Simulation summary

hydroxylated α-Al2O3(0001), with 5.1 terminal OH and 5.1 bridging OH per nm², C atom (bonded to 3 H and C; 1.8 Å above the adsorbate-free surface's top heavy atom) of intact adsorbed acetylacetone (enol), coverage 0.73 per nm² by PBEsol ΔSCF on r2SCAN+rVV10 geometries (remark: a bond of the surface opens) → C 1s core ionization energy (relative to the vacuum level of the surface with no adsorbate, calibrated using one experimental peak) 291.21 eV
hydroxylated monoclinic HfO2(-111), with 2.3 terminal OH and 2.3 bridging OH per nm², C atom (in a molecule with no bond to the surface; bonded to 2 H and 2 C; one of 2 alike) of intact adsorbed Ru(EtCp)2, coverage 0.76 per nm² by r2SCAN ΔSCF on r2SCAN+rVV10 geometries (remark: its lab check passed, but had no case like this) → C 1s core ionization energy (relative to the vacuum level of the surface with no adsorbate, calibrated using one experimental peak) 290.19 eV
α-quartz SiO2(10-10) bearing 7.6 vicinal Si-OH per nm², C atom (in C5H16NSi, which has no bond to the surface; bonded to 3 H and Si; C-Si 1.85 Å; one of 2 alike) of reacted SiMe3(NMe2) (turned into C5H16NSi (with H from the slab, with no bond to the surface)), coverage 0.76 per nm² by r2SCAN ΔSCF on r2SCAN+rVV10 geometries (remark: its lab check passed, but had no case like this; other products may be lower) → C 1s core ionization energy (relative to the vacuum level of the surface with no adsorbate, calibrated using one experimental peak) 290.43 eV
clean (0001) surface of ruthenium, C atom (bonded to H and 2 C, and to Ru of the surface; C-C 1.44 to 1.46 Å, C-surface Ru 2.24 Å) of intact adsorbed Ru(acac)3, coverage 0.63 per nm² by RPBE ΔSCF on r2SCAN+rVV10 geometries (remark: its lab check passed, but had no case like this; partly dissociated, with a bond stretched by over 18%) → C 1s core-level binding energy relative to E_F (calibrated against one experimental peak) 284.27 eV